We ran DFT (r2SCAN) on O bound to the Ta vacancy in tantalum disilicide (No. 180) (O coordinated by 3 Si, vacancy formation energy included, O from H2O releasing H2, removed Ta referenced to elemental Ta) (remark: not checked against measurements) and found that its solution energy (without zero-point energy) is 3.99 eV and its solution energy (with zero-point energy) is 3.77 eV.

We ran r²SCAN with half a core hole on a random O atom in amorphous InGaZnO_x (In/Ga/Zn molar ratio 10/1/1) (no defects introduced) (remark: such values missed their lab check; a learned potential made the glass) and found that its onset of the O K-edge absorption (where the cross-section reaches 0.25 Mb, with 1 eV broadening, calibrated to ZnO's measured peak, mean over 56 sites) is 531.37 eV, its onset of the O K-edge absorption (where the cross-section reaches 0.25 Mb, with 1 eV broadening, calibrated to ZnO's measured peak, lowest of 56 sites) is 530.70 eV, its onset of the O K-edge absorption (where the cross-section reaches 0.25 Mb, with 1 eV broadening, calibrated to ZnO's measured peak, highest of 56 sites) is 532.25 eV, its scatter (1σ) of the onset of the O K-edge absorption (over 56 sites) is 0.39 eV, its onset of the O K-edge absorption (where the cross-section reaches 0.25 Mb, with 1 eV broadening, calibrated to ZnO's measured peak, mean over the 5 sites where it's bonded to 2 In and 1 Ga) is 531.50 eV and its onset of the O K-edge absorption (where the cross-section reaches 0.25 Mb, with 1 eV broadening, calibrated to ZnO's measured peak, mean over the 3 sites where it's bonded to 2 In and 1 Zn) is 530.93 eV.

We ran hybrid DFT (HSE06) on C_O-Cl_O in baddeleyite (zirconium(IV) oxide) (charge 0, spin 1/2, on the O site with 4 Zr at a mean 2.21 Å and the O site with 3 Zr at a mean 2.09 Å, about C1 symmetry, nucleus: Zr with 5 O at 2.06 to 2.26 Å, 1 C at 2.31 Å and 1 Cl at 2.43 Å, 2.31 Å from the atom with the most spin) (remark: this charge is never the stable one; the isotropic part is numerically unsure by about 3 MHz; the isotropic part lacks core polarization) and found that its isotropic ⁹¹Zr hyperfine coupling a is -12.3 MHz.

When a C atom (in C8H20N2Si; bonded to 3 H and C; 3.1 Å above the adsorbate-free surface's top heavy atom; one of 2 alike) of reacted SiH2(NEt2)2 (split into C8H21N2Si (on Mo) and H (on Mo)) on bare Mo(110) (coverage 0.65 per nm²) is calculated with r²SCAN ΔSCF on r²SCAN+rVV10 geometries (remark: not checked against measurements; other products may be lower), the core-level C 1s binding-energy shift (relative to C bonded to 3 H and C in gaseous SiH2(NEt2)2, after adding the adsorbate-free surface's work function) is -0.90 eV, the initial-state part of the C 1s shift (relative to C bonded to 3 H and C in gaseous SiH2(NEt2)2, after adding the adsorbate-free surface's work function) is 1.55 eV and the final-state (screening) part of the C 1s shift (relative to C bonded to 3 H and C in gaseous SiH2(NEt2)2, after adding the adsorbate-free surface's work function) is -2.45 eV.

We ran RPBE on r²SCAN geometries on one impact of a neutral 25 eV Ar atom on partially F-substituted H–Si(111), one H per top Si atom before 5.2 H→F exchanges per nm² (at normal incidence onto a 0 K slab, aimed 0.1 Å from the highest Si, flight line 0.10 Å from H (height 1.5 Å above the top) and 0.10 Å from Si (at the top)) (remark: not checked against measurements; one trajectory, not a mean) and found that its lasting energy change (of the relaxed slab and whatever left it, at rest, over the untouched slab and the free projectile) is 8.23 eV.

When a single Pb adatom on Ag(111) is calculated with RPBE (remark: the same calculation in r2SCAN+rVV10 missed its lab check on metal adatoms), the adsorption energy from the free atom (negative if bound) is -2.106 eV.

We ran TASK on interstitial C near the interface of SiO2 on the polar faces of 4H-SiC (model 3) (4.9 Å into the amorphous SiO2 from interface 1, the Si face, (0001), of 4H-SiC against SiO2, bonded to 1 O + 1 Si at charge +2, bonded to 1 O + 2 Si at charge -1) (remark: one site in one model; a metastable level in HSE06; includes a wider rearrangement of the stack; the defect moves or rebonds away from this site; not converged with the cell's size; its depth differs with its charge; the same calculation in HSE06 missed its lab check) and found that its transition level above valence band of 4H-SiC (+2/+1) is 0.71 eV.

We ran rev-vdW-DF2 on loss of one I atom from adsorbed AlF2I to the surface, forming AlF2* and I*, on Al-terminated Ni2Al3(10-11) (remark: this method puts whole depositions too far uphill) and found that its reaction energy (each species adsorbed separately) is 0.03 eV.

We ran r²SCAN + T-matrix and Boltzmann transport on the point defect Ta_C in 4H-carborundum (4H structure, tantalum relaxes away from the quasi-cubic carbon site, net charge +2, 1 electron unpaired, 1 × 10^20 defects/cm^3, ignoring scattering by free carriers) (remark: this method missed its lab check on dopants that give free carriers; leaves out scattering by the defect's spin or reorientation) and found that its mean phonon-defect scattering rate from the mass change alone (2 THz) is 4.1 ns⁻¹, its mean phonon-defect scattering rate from the mass change alone (3 THz) is 49 ns⁻¹, its mean phonon-defect scattering rate from the mass change alone (4 THz) is 670 ns⁻¹, its mean phonon-defect scattering rate from the mass change alone (6 THz) is 150 ns⁻¹, its mean phonon-defect scattering rate from the mass change alone (8 THz) is 64 ns⁻¹ and its mean phonon-defect scattering rate from the mass change alone (12 THz) is 80 ns⁻¹.

When PH3 oxidative addition at Rh(Me-amd)(CO)2 forming RhH(Me-amd)(PH2)(CO)2 in the gas phase (Me-amd: N,N'-dimethylacetamidinate) is calculated with PBE0-D3(BJ)//ωB97X-D3(BJ) (remark: the same calculation in ωB97M-V missed its lab check on activation energies), the activation enthalpy at 298 K (from separated reactants, singlet path) is 54.4 kJ/mol.

When antipolar Pbca-ZrO2 with 3.12% O-site vacancies that are not charge-compensated (pseudomorphic to the polar phase's (001) plane biaxially strained by +2%, adopting its own minimum-energy orientation, Zr32O62 cell) is calculated with DFT (r2SCAN) (remark: not checked against measurements), the shortest edge of the pseudocubic cell is 4.960 Å, the middle edge of the pseudocubic cell is 5.175 Å and the longest edge of the pseudocubic cell is 5.388 Å.

When the surface reaction AlCl2* → AlCl* + Cl* on aluminum-terminated D023-ZrAl3(110) is calculated with harmonic transition-state theory on rev-vdW-DF2 (remark: this method missed its lab check on barriers), the log10 of the forward rate constant in s⁻¹ (200 °C) is 9.9, the log10 of the forward rate constant in s⁻¹ (300 °C) is 10.4, the log10 of the forward rate constant in s⁻¹ (400 °C) is 10.8 and the log10 of the backward rate constant in s⁻¹ (300 °C, per site at unit coverages) is 11.2.